Simulation summary

When S2 Sn1 in P4_2/mnm, #136 is calculated with PBE+D3(BJ), the energy difference ΔE with respect to the I4/m phase is 67.04 meV per atom.